hafnium molybdenum germanide (Hf₄MoGe₃) (#140), (112)-oriented surface; r²SCAN; γ_surf: 2.05 J/m^2
Ir6CuBeGa4 (P4mm), (113) surface; r²SCAN; γ_surf: 1.97 J/m^2
Ti₂AsH (#63), (011)-oriented surface; r²SCAN; γ_surf: 1.41 J/m^2
BeZnGa₂As₂Te₂ (#17), (201)-oriented surface; r²SCAN; γ_surf: 0.54 J/m^2
CaCoSi2 (P21/m), (001) surface, no spin; r²SCAN; γ_surf: 1.19 J/m^2
HfSn4O10 (Pmma), (105) surface; r²SCAN; γ_surf: 1.47 J/m^2
NaBa2Th2Os6Si6 (I4/mmm), (001) surface; r²SCAN; γ_surf: 0.23 J/m^2
tin silicide (SnSi₉) (#4), (201̄)-oriented surface; r²SCAN; γ_surf: 1.20 J/m^2
gallium aluminum oxide (GaAlO₃) (#33), (110)-oriented surface; r²SCAN; γ_surf: 1.84 J/m^2
tantalum vanadium gold carbide (TaVAuC) (#164), (0001)-oriented surface; r²SCAN; γ_surf: 1.15 J/m^2
sodium yttrium palladium boride (NaYPd₆B) (#216), (111)-oriented surface; r²SCAN; γ_surf: 1.38 J/m^2
pyrochlore Y2Ge2O7 (Fd-3m), (211) surface; r²SCAN; γ_surf: 1.81 J/m^2
α-stannous sulfide, (110)-oriented surface; r²SCAN; γ_surf: 0.28 J/m^2
LaNi₅ (lanthanum pentanickel) (#191), (101̄1)-oriented surface; LDA; γ_surf: 2.26 J/m^2
lead sulfide (Pb₆S₅) (#12), (101̄)-oriented surface; r²SCAN+rVV10; γ_surf: 0.34 J/m^2
Nb3Hg (P4/nmm), (001) surface; r²SCAN; γ_surf: 0.72 J/m^2
TiW3C4 (R3m), (01-12) surface; r²SCAN; γ_surf: 3.31 J/m^2
ScVCo₂Bi₂ intermetallic (#122), (001)-oriented surface, ISPIN = 1; r²SCAN (remark: may be polar); γ_surf: 1.60 J/m^2
SrCaYBiO₆ (#2), (11̄0)-oriented surface; r²SCAN; γ_surf: 1.17 J/m^2
Pd₅Au₄Sn intermetallic (#115), (100)-oriented surface; r²SCAN; γ_surf: 1.36 J/m^2
aluminum tantalum nitride (AlTa₃N₄) (#194), (101̄1)-oriented surface; GGA-PBEsol; γ_surf: 2.74 J/m^2
BaLaNi₄In₄ intermetallic (#10), (401̄)-oriented surface, ISPIN = 1; GGA-PBEsol; γ_surf: 0.93 J/m^2
zirconium tin nitride (Zr₉Sn₄N₆) (#166), (0001)-oriented surface; r²SCAN; γ_surf: 0.56 J/m^2
lutetium manganese boride (LuMnB₂) (#62), (101)-oriented surface; r²SCAN; γ_surf: 1.91 J/m^2